Within HSE06-D3(BJ)//r2SCAN+rVV10, the reaction O-H* + (O)2Hf(NMe2)2* → (O)3Hf(NMe2)* + HNMe2 (later ligand exchange; following O-H* + Hf(NMe2)4 → O-Hf(NMe2)3* + HNMe2 and then O-H* + O-Hf(NMe2)3* → (O)2Hf(NMe2)2* + HNMe2; the grafted Hf is bonded to four O of the surface) on hydroxylated m-HfO₂(-111) (2.3 terminal OH nm⁻², 2.3 bridging OH nm⁻²) (1.31 nm² supercell) (remark: not checked against measurements; may be largely strain; the initial surface has a lower form) is found to have a reaction energy (to the separated products) of 1.92 eV and a reaction energy (to the adsorbed products, before desorption) of 0.16 eV.

the surface step CH₂(ads) → CH(ads) + H(ads) on CsCl-structured RuSi(110) with mixed Ru/Si termination was studied in rev-vdW-DF2 (remark: not checked against measurements), where its reaction energy (each species adsorbed separately) equals 0.05 eV.

Within optB88-vdW//rev-vdW-DF2, the reaction AlH2(Cp)* → AlH2* + (Cp)* on Al/Co-terminated CoAl(110) (remark: this method puts whole depositions too far uphill) is found to have a reaction energy (each species adsorbed separately) of 0.24 eV.

The reaction Mo(MeCp)(CO)2(NO) → Mo(MeCp)(CO)(NO)* + CO (Mo(MeCp)(CO)2(NO) = dicarbonyl(methylcyclopentadienyl)(nitrosyl)molybdenum) on a-Si₃N₄ with an areal density of 4.3 per nm² for NH₂ and 4.3 per nm² for NH (surface cell area 1.16 nm²) was studied in ωB97M-V//r2SCAN+rVV10 (remark: not checked against measurements; its edge-sharing tetrahedra may be unusually reactive; one patch of a glass that a learned potential made; the slab has a lower form), where its reaction energy (from the separated reactants to the adsorbed products) equals -0.43 eV, its reaction energy (from the separated reactants to the separated products) equals -0.22 eV and its desorption energy of the gaseous product equals 0.20 eV.

The reaction N-H* + Hf(MeCp)2Me2 → N-Hf(MeCp)Me2* + MeCpH (Hf(MeCp)2Me2 = dimethylbis(methylcyclopentadienyl)hafnium) on NH₂/NH₃-terminated AlN(0001), with NH₂ on 3/4 and NH₃ on 1/4 of the topmost Al atoms (surface cell area 1.00 nm²) was studied in r2SCAN+rVV10 (remark: not checked against measurements; the polar slab has an unscreened field), where its reaction energy (from the separated reactants to the adsorbed products) equals -0.36 eV, its reaction energy (from the separated reactants to the separated products) equals 0.14 eV and its desorption energy of the gaseous product equals 0.50 eV.

Within r2SCAN+rVV10//rev-vdW-DF2, the reaction Pt(MeCp)(CH3)2* → Pt(CH3)2* + (MeCp)* on Pt(111) (remark: this method puts whole depositions too far uphill) is found to have a reaction energy (each species adsorbed separately) of -0.40 eV.

the reaction Al(iPr-amd)(C2H5)2* → Al(C2H5)2* + iPr-amd* on Al-terminated θ-CuAl2(001) (iPr-amd: N,N'-diisopropylacetamidinate) was studied in optB88-vdW//rev-vdW-DF2 (remark: this method puts whole depositions too far uphill), where its reaction energy (each species adsorbed separately) equals -0.13 eV.

Within RPBE//rev-vdW-DF2, the dissociation of adsorbed WF₂ into adsorbed WF and F on W(110) (remark: this method puts whole depositions too far uphill) is found to have a reaction energy (each species adsorbed separately) of 0.08 eV.